First-principles data

1. perovskite BaZrO3 supercell of 8 formula units with 1 Ba replaced by Bi and another 1 by Na, lowest in energy of the configurations tested, no applied stress, space group Pm, referred to pseudocubic axes a ≤ b ≤ c: PBEsol on r2SCAN+rVV10 geometries (remark: this method missed its lab check) optical dielectric constant ε_opt (E ∥ a) 5.01, high-frequency dielectric constant along b 4.93, high-frequency relative permittivity parallel to the c axis 4.92
2. BaTiO3 (perovskite, 8 f.u.) with Gd-for-Ba substitution (×2) and Ba vacancy (×1), minimum-energy configuration among those sampled, fully optimized, P4mm symmetry, a ≤ b ≤ c in pseudocubic notation: PBEsol on r2SCAN+rVV10 geometries (remark: this method missed its lab check; functionals give different forms of the perovskite cell) optical dielectric constant ε_opt (E ∥ a) 5.96, high-frequency dielectric constant along b 5.96, high-frequency relative permittivity parallel to the c axis 5.07
3. 16-formula-unit rutile TiO2 cell containing 1 Zn in place of Ti and 1 more in interstitial positions, minimum-energy configuration among those examined, no residual stress, sp. gr. Cm, rutile parent-cell axes (a ≤ b): PBEsol (remark: the same calculation in PBEsol on the r2SCAN+rVV10 structure missed its lab check; the rutile cell can't hold a distortion that may lower it) optical dielectric constant ε_opt (E ∥ a) 6.72, high-frequency dielectric constant along b 6.74, high-frequency relative permittivity parallel to the c axis 8.01
4. perovskite BaZrO3 with 1 Zn for Zr and 2 La for Ba in 8 formula units, lowest arrangement found, stress-free, space group P1, pseudocubic axes a ≤ b ≤ c: PBEsol (remark: the same calculation in PBEsol on the r2SCAN+rVV10 structure missed its lab check) optical dielectric constant ε_opt (E ∥ a) 4.96, high-frequency dielectric constant along b 5.02, high-frequency relative permittivity parallel to the c axis 4.99
5. TiO2 in the rutile structure with Sr on 1 of the Ti sites and 1 O site left vacant in 12 formula units, most stable configuration found, cell and ions fully relaxed, P1 symmetry, ideal rutile axes (a ≤ b): LDA (remark: the same calculation in PBEsol on the r2SCAN+rVV10 structure missed its lab check; the rutile cell is probably only metastable; the rutile cell is partly reconstructed; the rutile cell can't hold a distortion that may lower it) optical dielectric constant ε_opt (E ∥ a) 6.31, high-frequency dielectric constant along b 6.47, high-frequency relative permittivity parallel to the c axis 6.85
6. (Nb_Mg)_1(Li_Mg)_3 in rock-salt MgO, 16-f.u. cell, lowest arrangement found, stress-free, space group Fmm2, pseudocubic axes a ≤ b ≤ c: PBEsol on r2SCAN+rVV10 geometries (remark: this method missed its lab check) optical dielectric constant ε_opt (E ∥ a) 3.49, high-frequency dielectric constant along b 3.48, high-frequency relative permittivity parallel to the c axis 3.48
7. perovskite SrHfO3 with 2 Na for Sr and 1 O vacancy in 8 formula units, lowest arrangement found, stress-free, space group Pm, pseudocubic axes a ≤ b ≤ c: PBEsol on r2SCAN+rVV10 geometries (remark: this method missed its lab check) optical dielectric constant ε_opt (E ∥ a) 4.30, high-frequency dielectric constant along b 4.31, high-frequency relative permittivity parallel to the c axis 4.23
8. anatase TiO2 with 1 In for Ti and 1 interstitial Li in 16 formula units, lowest arrangement found, stress-free, space group P1, the ideal anatase cell's axes a ≤ b: PBEsol (remark: the same calculation in PBEsol on the r2SCAN+rVV10 structure missed its lab check; functionals give different space groups) optical dielectric constant ε_opt (E ∥ a) 6.56, high-frequency dielectric constant along b 6.51, high-frequency relative permittivity parallel to the c axis 6.02